{"compound": "KMgAgS2", "space_group": "P2/c", "system": "neutral S-site vacancy (VS), 40-atom supercell", "method": "r²SCAN", "mean radial displacement of the defect's first coordination shell (positive outward) [Å]": -0.150, "largest atomic shift in the host crystal [Å]": 0.502}
{"compound": "Rb2OsF6", "space_group": "P-3m1", "system": "neutral Rb-site vacancy (VRb), 27-atom supercell", "method": "r²SCAN", "mean radial displacement of the defect's first coordination shell (positive outward) [Å]": 0.054, "largest atomic shift in the host crystal [Å]": 0.113}
{"compound": "CrNi3Te4", "space_group": "P-43m", "system": "neutral Cr vacancy, 32-atom cell", "method": "GGA-PBEsol", "mean radial displacement of the defect's first coordination shell (positive outward) [Å]": -0.084, "largest atomic shift in the host crystal [Å]": 0.370}
{"compound": "Cu2CrSe4", "space_group": "I-42m", "system": "neutral Cr antisite on the Cu site (CrCu), 35-atom supercell", "method": "r2SCAN+rVV10", "mean radial displacement of the defect's first coordination shell (positive outward) [Å]": 0.034, "largest atomic shift in the host crystal [Å]": 0.118}
{"compound": "Rb2FeI4", "space_group": "P21", "system": "neutral Rb-site vacancy (VRb) (7-fold site), 28-atom supercell", "method": "r²SCAN", "mean radial displacement of the defect's first coordination shell (positive outward) [Å]": 0.076, "largest atomic shift in the host crystal [Å]": 0.569}
{"compound": "YSc5S6", "space_group": "C2/m", "system": "neutral Y antisite on the Sc site (YSc) (site 2 of 3), 36-atom supercell", "method": "r²SCAN", "mean radial displacement of the defect's first coordination shell (positive outward) [Å]": 0.072, "largest atomic shift in the host crystal [Å]": 0.080}
{"compound": "CrMn2Ga", "space_group": "Fm-3m", "system": "neutral Mn-on-Cr antisite, 32-atom cell", "method": "GGA-PBEsol", "remark": "doubtful", "mean radial displacement of the defect's first coordination shell (positive outward) [Å]": 0.008, "largest atomic shift in the host crystal [Å]": 0.014}
{"compound": "CaPt3B", "space_group": "Pm", "system": "neutral B antisite on the Pt site (BPt) (12-fold site), 30-atom supercell", "method": "r²SCAN", "remark": "doubtful: the result may have an error that comes from the set-up or the analysis", "mean radial displacement of the defect's first coordination shell (positive outward) [Å]": -0.531}